Calculated properties

According to r²SCAN+rVV10, the (010) AsAu3N20O56 surface (P-1) (remark: perhaps lowered by a distortion) has a surface energy γ of 0.25 J/m².
According to r²SCAN+U+rVV10, the (111) surface plane of Sc7V9O24 (scandium vanadium oxide) (P1) has a surface energy γ of 1.33 J/m².
According to r2SCAN meta-GGA, the (110) surface plane of roquesite (copper indium sulfide) has a surface energy γ of 0.52 J/m².
According to r2SCAN meta-GGA, the (101) surface of UPd2Si2 (I4/mmm) has a surface energy γ of 1.67 J/m².
According to r2SCAN meta-GGA, the (151) surface of MAB phase Mn2AlB2 (Cmmm) has a surface energy γ of 2.27 J/m².
According to r2SCAN meta-GGA, the (1-11) F40Mg7Sb8Zn surface (P1) has a surface energy γ of 0.45 J/m².
At the r2SCAN meta-GGA level, the (11-20) Chevrel phase HoMo6Se8 surface shows a surface energy γ of 0.44 J/m².
According to r2SCAN meta-GGA, the (31-1) Cu2GeS2Te2Zn surface (C2) (remark: may be polar) has a surface energy γ of 0.43 J/m².
According to r2SCAN meta-GGA, the (001) surface plane of ScZr4N4 (scandium zirconium nitride) (C2/m) has a surface energy γ of 2.01 J/m².
At the r²SCAN+rVV10 level, the (10-14) surface plane of NaTmTe2 (sodium thulium telluride) (R-3m) shows a surface energy γ of 0.46 J/m².
At the r²SCAN+rVV10 level, the (11-20) intermetallic Ba2Mg15Al2 surface (R-3m) shows a surface energy γ of 0.81 J/m².
According to r2SCAN meta-GGA, the (211) surface of Mo3Ir (Pm-3n) has a surface energy γ of 2.96 J/m².
At the r2SCAN meta-GGA level, the (410) surface of CaPd4P3 (Pnma) shows a surface energy γ of 0.81 J/m².
At the r2SCAN meta-GGA level, the (110) surface of RuIr2 (Immm) shows a surface energy γ of 2.63 J/m².
According to r²SCAN+rVV10, the (310) HgSe4SiTl2 surface (I-42m) (remark: perhaps lowered by a distortion) has a surface energy γ of 0.37 J/m².
According to r2SCAN meta-GGA, the (11-23) intermetallic Hf2ZnAl3 surface (R-3m) has a surface energy γ of 1.95 J/m².
At the r2SCAN meta-GGA level, the (10-12) surface plane of strontium oxyapatite (O25P6Sr10) (remark: may be polar) shows a surface energy γ of 0.84 J/m².
At the r2SCAN meta-GGA level, the (201) surface plane of MnIrSi (manganese iridium silicide) (Pnma) shows a surface energy γ of 1.99 J/m².
According to r2SCAN meta-GGA, the (10-3) surface plane of YTa3N6 (yttrium tantalum nitride) (P2_1/m) has a surface energy γ of 1.12 J/m².
At the r2SCAN meta-GGA level, the (10-10) corundum-type Mg4O9Ta2 surface shows a surface energy γ of 1.36 J/m².
According to r2SCAN meta-GGA, the (11-21) surface plane of Fe3GaGe2 (iron gallium germanide) (P6/mmm) has a surface energy γ of 1.65 J/m².
At the r2SCAN meta-GGA level, the (100) Ga2Ge2O7 surface (P2_1/c) shows a surface energy γ of 0.55 J/m².
According to r2SCAN meta-GGA, the (110) surface of Sr2Bi3 (Pnna) has a surface energy γ of 0.39 J/m².
According to r2SCAN meta-GGA, the (11-21) surface of GdMgAu (P-62m) (another cut) has a surface energy γ of 1.10 J/m².